First-principles data

Crystal; System; Functional; Shortest nonbonded C···Cl distance between adsorbate C and surface Cl [Å]; Maximum adsorption-induced C–N bond length change [Å]
aniline adsorbed on Cu(100), with half a layer of Cl in fourfold hollows (c(2×2)); coverage 0.99 per nm², intact; r2SCAN+rVV10; 3.26; -0.011